First-principles data

| crystal | method | volume [Å³ per atom] |
|---|---|---|
| CsCl-type CdCa | SevenNet-l3i5 (machine-learned potential) | 28.8 |